First-principles data

Calculations on Pt2MnSb (I4/mmm) (using the MnRh2Sb cell parameters) with DFT-PBEsol yield a density of states within about 0.2 eV of the Fermi level of 0.635 states/eV per atom, a mean Fermi velocity of 3.748 10⁵ m/s, a spin polarisation near the Fermi level of 9.30 %, a largest spin moment on one atom of 3.592 μB, a magnetocrystalline anisotropy (positive for an easy axis) of -1.017 meV/atom and a magnetocrystalline anisotropy per volume (positive for an easy axis) of -10.96 MJ/m³.

With DFT-r2SCAN, we obtain for RhHfP (Pnma) (biaxially strained by +3% in the (001) plane) (remark: doubtful) a density of states within about 0.4 eV of the Fermi level of 0.207 states/eV per atom.

Calculations on Ag3Cu5 (P2/m) (+3% biaxial strain in the (001) plane, other dimensions held) with DFT (LDA) yield a calculated band gap of 0.00 eV.

With PET-OMat-S (machine-learned potential), we obtain for AlGeP (P3m1) a volume of 21.9 Å³/atom.

With EAM (force field), we obtain for Ta6Pt7 (R-3m) a volume of 17.1 Å³/atom.

With WC, we obtain for CrCsSe2 (R-3m) a formation energy of -0.78 eV/atom.

With DD-r2SCANH, we obtain for LiAs3O8 (C2/m) (+3% biaxial strain parallel to (001), zero out-of-plane strain) a calculated band gap of 3.88 eV.

With DFT-HSE06, we obtain for YbBiO4 (I41/amd) (remark: 4f levels left out) a calculated smallest direct gap of 2.517 eV.

With rVV10, we obtain for C12H16CdN2S8 (C2/m) (+1.6% biaxial strain in the (010) plane, other dimensions held) a mean electron effective mass of 1.69 m_e.

Calculations on PtTiO4 (Imm2) with HSE06+D3(BJ) (remark: doubtful) yield a calculated smallest direct gap of 1.595 eV.

Calculations on Al6Nb (C2/m) with DFT-PBEsol yield a density of states within about 0.2 eV of the Fermi level of 0.487 states/eV per atom, a shear modulus (Hill average) of 39.26 GPa, a Young's modulus (Hill average) of 104.0 GPa, a Poisson's ratio (Hill average) of 0.325, a longitudinal speed of sound in a polycrystal of 6.398 km/s and a transverse speed of sound in a polycrystal of 3.261 km/s.

With DFT (LDA), we obtain for Ag2ClI (P3m1) (+0.5% [11-20] uniaxial strain) a calculated smallest direct gap of 0.830 eV.